crystal & space group & system & functional & remark & result \\
\hline
ordered In$_{0.25}$Al$_{0.75}$P & P$\bar{4}$m2 & neutral vacancy on the In sublattice, 64-atom supercell, referenced to the pure elements & SevenNet-0 (machine-learned potential) & - & E$_f$ 2.09 eV \\
Pt$_4$B(0001) surface & R$\bar{3}$m & film thickness 10.5 Å & vdW-DF3-opt2 & doubtful: it includes the strain energy of another functional's geometry & specific surface energy 1.56 J/m2 \\
ordered La$_2$AsTe$_{0.5}$S$_{0.5}$(110) surface & Imma & film thickness 12.2 Å & HSE06 & doubtful: it includes the strain energy of another functional's geometry & specific surface energy 0.52 J/m2 \\
NbMoCu$_2$Al$_8$ & P312 & neutral vacancy on the Al sublattice (next to 6 Al, 3 Cu and 3 Nb), 36-atom supercell, referenced to the pure elements & PBEsol & - & E$_f$ 1.19 eV \\
Fr$_2$AgF$_6$ & Fm$\bar{3}$m & Hg replacing Ag, 1 out of 4 & r2SCAN & doubtful: a missing or small moment may come from starting with too little spin, or none & density of states within about 0.4 eV of the Fermi energy 0.604 states/eV per atom \\
Ag$_8$Al(001) surface & I4/mmm & film thickness 8.1 Å & PET-MAD-S 1.6 (machine-learned potential) & - & specific surface energy 1.06 J/m2 \\
Sr2ZrSnO6 & P21/c & (010) surface, 11.5 Å film & r2SCAN & - & specific surface energy 1.41 J/m2 \\
YAg$_7$Al$_5$ & C2 & neutral Ag antisite on the Al site (site 1 of 3), 26-atom supercell, referenced to the pure elements & r2SCAN & - & E$_f$ -0.01 eV \\